DFT results

Sr3AlGaAs4 (space group C2) was studied in HSE06, where its mean atomic volume equals 27.0 Å3/atom.
Within r²SCAN, In$_{2}$AlPAs$_{2}$ (space group Pm) is found to have a median optical transition energy of 4.360 eV.
Neutral $\mathrm{v_{Mg}}$ (site 1 of 2) in Mg$_{2}$Cd$_{2}$Zn$_{3}$O$_{7}$ (space group R3m) (42-atom simulation cell, with respect to the elemental phases) was studied in PET-OMat-S (machine-learned potential), where its defect formation enthalpy ΔH$_{f}$ equals 7.70 eV.
Within r²SCAN+SOC, neutral $\mathrm{v_{Ca}}$ (next to 7 Au, 4 Ca and 5 Si) in Ca$_{4}$Au$_{5}$Si$_{3}$ (space group Cm) (periodic cell with 36 atoms) (remark: doubtful: the average over energy may be far from the value at the Fermi level itself, and can even change the other way) is found to have a density of states N(E) averaged over approximately E$_{F}$ ± 0.4 eV of 0.341 states/eV per atom.
$\mathrm{Au_{Ag}}$ in AgCuZnGeTe$_{4}$ (space group I$\bar{4}$) (1 of 4 replaced) was studied in HISS, where its density of states N(E) averaged over approximately E$_{F}$ ± 0.4 eV equals 0.022 states/eV per atom.
Within r²SCAN, Si substituting for Sb (site 1 of 3) in GaAl5As3Sb3 (space group Pmm2) (1 in 6) is found to have a unit-cell parameter a of 4.145 Å, a b of 4.127 Å, a lattice constant c of 17.81 Å, a mean distance between the dopant and its 4 nearest neighbours of 2.449 Å and a change in average atomic volume of -2.149 %.
Within r²SCAN, Cd$_{3}$HgZnS$_{5}$ (space group R3m) is found to have a m$_{e}$* of 0.13 m₀.
HgGePAs (space group Cc) was studied in HSE06, where its enthalpy of formation equals -0.02 eV per atom.